DFT results

- MnAl₆Si₂ (P-62m, #189): DFT (r2SCAN) nearest neighbours (Mn–Al) 2.47 Å, nearest neighbours (Al–Si) 2.54 Å
- HfTi₂Ni₂ (P4/mbm, #127): DFT (r2SCAN) nearest neighbours (Ni–Ni) 2.52 Å, nearest neighbours (Ti–Ni) 2.56 Å, nearest neighbours (Hf–Ni) 2.79 Å